First-principles data

At the r2SCAN level, TaRhP (space group Pnma) shows a V/N of 14.1 Å³/atom. At the r2SCAN level, ZnGeTeO6 (space group P42nm) shows a high-frequency dielectric constant ε∞ (r2SCAN) of 4.31. According to HSE06, MgSnP2 (space group I-42d) has a computed smallest valence-to-conduction band separation at the same k-point of 2.15 eV. At the RPBE level, the (110) surface of Ti2CoNi (space group P4/mmm) (remark: on (110), C next to Co, O to Ti) shows an activation barrier Ea for CO2(ads) dissociation calculated with the RPBE functional of 0.40 eV and a CO2 dissociation TS energy (RPBE) of -1.41 eV. At the the study of a defect (r2SCAN, against HSE06's band edges) level, a Cu_{i} center in InGa3O6 (space group P-1) shows a defect formation energy E_f (EF at midgap, most favorable chemical potentials) of 1.00 eV and a midgap interstitial formation energy E_form relative to the elemental phase of 1.00 eV. According to r2SCAN, a dilute Ir solute in MnP-type NiSi (space group Pnma) has a solution energy of Ir relative to its pure element of -1.41 eV, a solution enthalpy ΔH_sol of Ir at the solid solubility limit of 0.09 eV and a relaxation volume of the Ir solute of 5.5 Å3. According to r2SCAN, of the electrons alone, at long wavelengths, NaY(SeO4)2 (space group I-4) has a RI of 1.799 and a birefringence of 0.029. At the r2SCAN level, a Be_{i} center in La3Co (space group Pnma) (remark: with one Co atom pushed out of its site, with the framework broken) shows a binding energy of a single interstitial Be atom of -0.82 eV.